Computed values

Formula	Symmetry	Method	Result
tetragonal Sc$_{2}$CuSb$_{4}$	P-4m2	r²SCAN	wavelength of the reflectance dip 570 nm; minimum reflectance of the dip 52 %
Sc2Zn2Ge3	C2/m	r²SCAN	ratio of absorption cross-section to particle volume for a small sphere suspended in water at wavelengths of 400 to 700 nm 13 μm²/μm³; ratio of absorption cross-section to particle volume for a small sphere suspended in water at wavelengths of 700 to 1350 nm 4.8 μm²/μm³